Computed values

| Formula | Symmetry | System | Theory | Remark | Ionization energy [eV] |
|---|---|---|---|---|---|
| Sr2PdIrO6(100) | C2/m | Sr termination above O, from the bulk band edges | hybrid DFT (HSE06) | - | 3.60 |
| Ge4Se3S | Pmn21 | (100) surface, ending in Ge2Se2 over Ge2SeS, from the bulk band edges | hybrid DFT (HSE06) | - | 4.75 |
| AlNb4Te4Se4 | F-43m | (100) surface, ending in Te2Se2 over Nb, from the bulk band edges | r2SCAN+rVV10 | - | 5.14 |
| SrB2O4 | Pbcn | (010) surface, ending in 2 O over 2 B, from the bulk band edges | hybrid DFT (HSE06) | - | 7.70 |
| Ca2CrN3(001) | P-1 | N termination above Ca, from the bulk band edges | hybrid DFT (HSE06) | - | 4.66 |
| Tl2CS3 (thallous thiocarbonate) | C2/c | (11-1)-oriented surface, S termination above TlS, from the bulk band edges | r2SCAN+rVV10 | - | 5.44 |
| Mg2ZnSeS2(100) | Cmc21 | ZnSe termination above S, from the bulk band edges | DFT (r2SCAN) | - | 6.84 |
| Na2PdF4(11-1) | P21/c | F termination above F and F, from the bulk band edges | hybrid DFT (HSE06) | - | 6.96 |
| CuCdF4(101) | I4/mcm | F termination above Cu, from the bulk band edges | hybrid DFT (HSE06) | - | 9.38 |
| half-Heusler TiPtGe | F-43m | (100) surface, ending in TiGe over Pt, from the bulk band edges | hybrid DFT (HSE06) | - | 4.67 |
| SrLaO2(O2) | Cm | (110) surface, ending in Sr over O, from the bulk band edges | DFT (r2SCAN) | - | 3.11 |
| CoNbO4(100) | C2/m | O termination above Nb, from the bulk band edges | r2SCAN+U | - | 9.75 |
| WN2 | Fd-3m | (100) surface, ending in half a plane of N over W, from the bulk band edges | hybrid DFT (HSE06) | - | 6.54 |
| La(SO4)Cl(010) | P21/c | La termination above O, from the bulk band edges | DFT (r2SCAN) | - | 6.63 |
| double perovskite LiLa2IrO6(001) | - | La2O2 termination above 2 O, from the bulk band edges | hybrid DFT (HSE06) | - | 4.22 |
| BaNi2(AsO4)2 | R-3 | (01-12) surface, ending in O over Ni, from the bulk band edges | r2SCAN+U | - | 6.96 |
| IrF4 (iridium(IV) fluoride) | Fdd2 | (110)-oriented surface, a half layer of F termination above a half layer of F and F, from the bulk band edges | hybrid DFT (HSE06) | - | 8.99 |
| CuInSnSe4(001) | I-4 | a half layer of Sn termination above 2 Se, from the bulk band edges | r2SCAN+rVV10 | - | 5.13 |
| DyMoO4Cl(001) | C2/m | Cl termination above Dy, 2 O, O and Mo, from the bulk band edges | hybrid DFT (HSE06) | 4f levels left out | 9.57 |
| Mg3Hg2Se5(001) | I-4m2 | a half layer of Hg termination above Se and Mg, from the bulk band edges | hybrid DFT (HSE06) | - | 6.01 |
| tetragonal lanthanum iron arsenide oxide(102) | - | FeO termination above As, from the bulk band edges | DFT (r2SCAN) | - | 3.58 |
| wurtzite beryllium telluride(11-20) | - | BeTe termination above BeTe, from the bulk band edges | DFT (r2SCAN) | - | 5.28 |
| Sr2GeF8(010) | C2/m | 2 F termination above Sr2GeF4, from the bulk band edges | hybrid DFT (HSE06) | - | 9.47 |
| chalcopyrite GaAlP2(001) | - | a half layer of P termination above GaAl, from the bulk band edges | hybrid DFT (HSE06) | - | 6.13 |
| Rb2B12H12 | Fm-3 | (110) surface, ending in H (out of B2H3) over 2 H, B, B2H2 (out of B2H3) and B2H, from the bulk band edges | hybrid DFT (HSE06) | - | 8.08 |
| AgCuIn2Te2Se2(110) | C2 | Cu termination above Se, from the bulk band edges | hybrid DFT (HSE06) | - | 5.55 |
| CdGa4As4S(01-120) | R3m | CdGa4As4 termination above S, from the bulk band edges | hybrid DFT (HSE06) | - | 5.33 |
| double perovskite strontium yttrium ruthenate(010) | - | O termination above O and Sr, from the bulk band edges | DFT (r2SCAN) | - | 5.56 |
| Cu2CdSnTe3Se(010) | Cm | Cu termination above 2 Te, from the bulk band edges | r2SCAN+rVV10 | - | 5.26 |
| Li8PbO6 (octalithium plumbate) | R-3 | (2-1-13)-oriented surface, Li termination above Li, Li and 2 O, from the bulk band edges | hybrid DFT (HSE06) | - | 5.68 |
| Ag2In2Se3S(110) | C2 | S termination above In, from the bulk band edges | hybrid DFT (HSE06) | - | 6.22 |
| C8H9CoNO6(100) | P-1 | H (out of CH) termination above O, H, H, O, H, HN, O, CoH, C (out of CH) and HO, from the bulk band edges | r2SCAN+rVV10 | - | 4.69 |